Simulation summary

Crystal & Space group & Method & Average DOS within approximately ±0.2 eV of the Fermi level [states/eV per atom] \\
\hline
TaZr$_2$ & I4/mmm & vdW-DF2 & 1.714 \\
Y$_4$N$_3$ & I4/mmm & LDA & 0.343 \\
NbW$_3$CN$_3$ & P$\bar{6}$m2 & r²SCAN & 0.336 \\
Rh2Ru4MoTa & P4/mmm & HSE12s & 0.662 \\